When tetragonal NaAlSnS₄ (space group I-4) is calculated with r2SCAN, the mass per unit volume is 2.74 g cm⁻³. When hexagonal Tl₂As (space group P-62m) is calculated with PBEsol, the mass per unit volume is 10.09 g cm⁻³ and the D(EF) is 0.49 per eV per atom. When tetragonal NaBCl₄ (space group I-42m) is calculated with r2SCAN, the mass per unit volume is 2.08 g cm⁻³, the energy relative to competing phases is 13 meV per atom and the energy of cohesion is 3.51 eV atom⁻¹. We ran r2SCAN on hexagonal HgPb₃Sn₂ (space group P-62m) and found that its mass per unit volume is 10.14 g cm⁻³, its energy relative to competing phases is 123 meV per atom, its energy of cohesion is 2.45 eV atom⁻¹ and its D(EF) is 0.56 per eV per atom. We ran PBEsol on orthorhombic PbBiO₂F (space group P222₁) and found that its mass per unit volume is 8.15 g cm⁻³. When tetragonal BaZnAsF (space group P4/nmm) is calculated with r2SCAN, the mass per unit volume is 5.75 g cm⁻³, the energy relative to competing phases is -25 meV per atom and the energy of cohesion is 3.93 eV atom⁻¹. When cubic MgMo₂Pt (space group F-43m) is calculated with r2SCAN, the mass per unit volume is 10.93 g cm⁻³, the energy relative to competing phases is 448 meV per atom, the energy of cohesion is 4.67 eV atom⁻¹ and the D(EF) is 0.35 per eV per atom. When PbO (phase not stated) is measured, the density is 9.5 g/cm³ (given as specific gravity). We ran r2SCAN on cubic PbO (space group P2₁3) and found that its mass per unit volume is 9.37 g cm⁻³ and its energy relative to competing phases is 59 meV per atom. When tetragonal Li₆AlSn (space group P4/mmm) is calculated with r2SCAN, the mass per unit volume is 2.23 g cm⁻³, the energy relative to competing phases is 75 meV per atom, the energy of cohesion is 2.28 eV atom⁻¹ and the D(EF) is 0.35 per eV per atom. When monoclinic Zr₄PSBr₄ (space group Pm) is calculated with vdW-DF3-opt2, the mass per unit volume is 5.42 g cm⁻³ and the D(EF) is 0.285 per eV per atom. We ran r2SCAN+rVV10 on Pb2I3Br (space group Pmn21) and found that its mass per unit volume is 6.70 g cm⁻³, its energy relative to competing phases is 31 meV per atom and its energy of cohesion is 2.79 eV atom⁻¹. When Na4SnSb3 (space group Pmm2) is calculated with r2SCAN+rVV10, the mass per unit volume is 4.60 g cm⁻³, the energy relative to competing phases is 40 meV per atom, the energy of cohesion is 2.44 eV atom⁻¹ and the D(EF) is 0.16 per eV per atom. We ran r2SCAN on hexagonal BaTiS₃ (space group P6₃mc) and found that its mass per unit volume is 3.99 g cm⁻³, its energy relative to competing phases is 8 meV per atom and its energy of cohesion is 5.06 eV atom⁻¹. When monoclinic Cs₂HI₃Cl₂ (space group C2/m) is calculated with vdW-DF-cx, the mass per unit volume is 3.99 g cm⁻³ and the energy relative to competing phases is 48 meV per atom. When tetragonal PrPd₂Ag₇ (space group P4/mmm) is calculated with r2SCAN, the mass per unit volume is 10.16 g cm⁻³, the energy relative to competing phases is 13 meV per atom and the D(EF) is 0.29 per eV per atom. We ran r2SCAN+rVV10 on rhombohedral NaSnI₃ (space group R3c) and found that its mass per unit volume is 4.44 g cm⁻³, its energy relative to competing phases is 29 meV per atom and its energy of cohesion is 2.67 eV atom⁻¹. When tetragonal Cs₂ZrTeI₄ (space group P4mm) is calculated with r2SCAN, the mass per unit volume is 4.17 g cm⁻³ and the energy of cohesion is 3.22 eV atom⁻¹. We ran r2SCAN+rVV10 on LiLaI2 (space group P-6m2) and found that its mass per unit volume is 5.65 g cm⁻³ and its energy of cohesion is 3.49 eV atom⁻¹. Experimentally, MnSi (cubic, P213) has a density of 5.9 g/cm³. We ran r2SCAN on tetragonal MnSi (space group P4/mmm) and found that its mass per unit volume is 6.20 g cm⁻³, its energy of cohesion is 4.11 eV atom⁻¹ and its D(EF) is 0.511 per eV per atom. When tetragonal CsRb₂OBr (space group P4/mmm) is calculated with r2SCAN+rVV10, the mass per unit volume is 3.93 g cm⁻³, the energy relative to competing phases is 45 meV per atom and the energy of cohesion is 2.82 eV atom⁻¹. When rhombohedral Sc₂CuAl₃ (space group R-3m) is calculated with PBEsol, the mass per unit volume is 3.86 g cm⁻³ and the D(EF) is 0.76 per eV per atom. When rhombohedral KNaPb₂O₃ (space group R32) is calculated with r2SCAN, the mass per unit volume is 6.14 g cm⁻³ and the energy of cohesion is 3.69 eV atom⁻¹. We ran r2SCAN on monoclinic AlPN₂ (space group P2₁) and found that its mass per unit volume is 2.74 g cm⁻³, its energy relative to competing phases is 133 meV per atom and its energy of cohesion is 4.99 eV atom⁻¹. We ran r2SCAN on LiMgH3 (space group R3) and found that its mass per unit volume is 1.18 g cm⁻³, its energy relative to competing phases is 43 meV per atom and its energy of cohesion is 2.36 eV atom⁻¹.